{"compound": "Ba3Lu4O9", "space_group": "R3, No. 146", "method": "r2SCAN0", "remark": "without LO-TO splitting", "highest optical phonon frequency at Γ [cm⁻¹]": 702}
{"compound": "Nb2AuAl3 (10-10)", "space_group": "P63/mmc, No. 194", "method": "r2SCAN+rVV10", "electron work function [eV]": 4.3}
{"compound": "KAu3In4", "space_group": "P4/mmm, No. 123", "method": "r2SCAN+rVV10", "modulus of elasticity in shear [GPa]": 16, "E [GPa]": 43}
{"compound": "NaY2RuO6", "space_group": "P21/c, No. 14", "method": "r2SCAN", "cell volume per atom [A^3/atom]": 12}
{"compound": "Er4Sb3", "space_group": "I-43d, No. 220", "method": "r2SCAN+rVV10", "E_form [eV per atom]": -1.1}
{"compound": "γ-trisilicon tetranitride", "space_group": "Fd-3m, No. 227", "method": "G0W0 from r2SCAN", "smallest direct bandgap in single-shot GW (G₀W₀) with spin–orbit effects [eV]": 5.51, "calculated energy of the minimum direct gap above Eg in G₀W₀ with SO coupling [eV]": 0.05}
{"compound": "HgZn2Te3", "space_group": "Imm2, No. 44", "system": "temperature: 600, bands: hse06, carriers: holes, doping: 19", "method": "phonons at Γ and the response to a field (r2SCAN)", "relative permittivity εr (static, AMSET input)": 13.9, "effective polar-mode energy Epo [meV]": 15}
{"compound": "CdBe4Te5", "space_group": "I-4m2, No. 119", "method": "r2SCAN+rVV10", "bulk elastic modulus [GPa]": 57}
{"compound": "PbAs2O6", "space_group": "P-31m, No. 162", "method": "r2SCAN", "splitting between the lowest and next conduction bands at the conduction band minimum [eV]": 2.27, "smallest energy separation to the next band among states near the valence band maximum [eV]": 1.31, "smallest principal effective mass of holes [m_e]": 0.39, "maximum eigenvalue of the hole effective-mass tensor [m_e]": 0.97, "absolute VBM offset between spin channels [eV]": 0.00, "splitting between the top two valence bands at the VBM [eV]": 1.52}
{"compound": "Cu3VO6", "space_group": "Cmc21, No. 36", "method": "r2SCAN+U", "magnetic moment per atom [μ_B/atom]": 0.0}
{"compound": "Ti2PTe2 (0001)", "space_group": "R-3m, No. 166", "method": "r2SCAN+rVV10", "E_surf [J m-2]": 0.2}
{"compound": "Hg2GeSiP4 (211)", "space_group": "I-4, No. 82", "method": "r2SCAN", "E_surf [J m-2]": 0.7}
{"compound": "Hf8Ni4N", "space_group": "Imma, No. 74", "method": "r2SCAN", "cell volume per atom [A^3/atom]": 17}
{"compound": "HfTaFe4 (01-11)", "space_group": "P-3m1, No. 164", "method": "r2SCAN+rVV10", "E_surf [J m-2]": 3.1}
{"compound": "La4Sn2O", "space_group": "I4/mmm, No. 139", "method": "r2SCAN", "photon-energy span of the hyperbolic band [eV]": 0.00, "CIELAB chroma C*ab": 1, "L* value": 71, "a* value": -1, "colour coordinate b*": 1, "minimum plasma energy over polarizations [eV]": 1.94}
{"compound": "MoBr2Cl3", "space_group": "P-1, No. 2", "method": "r2SCAN+U+rVV10 with independent particles and r2SCAN+U+rVV10's gap, at long wavelengths", "zero-frequency birefringence at the independent-particle level": 0.455, "long-wavelength refractive index (IPA)": 2.98}
{"compound": "ordered In0.5Al0.5Sb (112)", "space_group": "P-4m2, No. 115", "method": "r2SCAN", "IP [eV]": 4.9}
{"compound": "CaPtP", "space_group": "Pmc21, No. 26", "method": "r2SCAN", "crystallographic density Dx [g/cm³]": 7.47, "signed distance to the hull of all other phases (positive above) [meV/atom]": -101, "atomisation energy per atom [eV per atom]": 5.01, "Fermi-level density of states [per eV per atom]": 0.051}
{"compound": "Cs3Au3P2", "space_group": "R-3m", "method": "r2SCAN+rVV10", "calculated lowest direct bandgap [eV]": 1.55}
{"compound": "MnPdO4", "space_group": "Cmmm, No. 65", "method": "r2SCAN", "magnetic moment per atom [μ_B/atom]": 0.0}
{"compound": "NaMnCl4", "space_group": "P2/c", "method": "r2SCAN+rVV10", "E_form [eV per atom]": -1.6}
{"compound": "Sc3AsTe2", "space_group": "C2/m, No. 12", "method": "vdW-DF3-opt2", "crystallographic density Dx [g/cm³]": 5.51, "signed distance to the hull of all other phases (positive above) [meV/atom]": 38, "Fermi-level density of states [per eV per atom]": 0.59}
{"compound": "Mg2HgCdSe4", "space_group": "I-4, No. 82", "method": "r2SCAN+rVV10", "bulk elastic modulus [GPa]": 52}
{"compound": "Na3NdBr6", "space_group": "R3", "method": "r2SCAN+rVV10", "E_form [eV per atom]": -1.9}